Ti$_2$VSi$_3$ (Amm2, #38); r²SCAN (remark: without LO-TO splitting); highest-frequency Γ mode without LO–TO splitting 416 cm-1